Calculations on A15 Mo3Ge with G0W0 from r²SCAN yield a G0W0 quasiparticle lifetime of electrons 2 eV above the Fermi level of 9.3 fs, a λ_IMFP of electrons at an energy of 2 eV (G0W0) of 3.1 nm, a λ_IMFP of electrons at an energy of 5 eV (G0W0) of 0.8 nm, a hot-hole lifetime at 2 eV (G0W0) of 15.2 fs and an inelastic mean free path (IMFP) of 2 eV holes from G₀W₀ of 4.3 nm.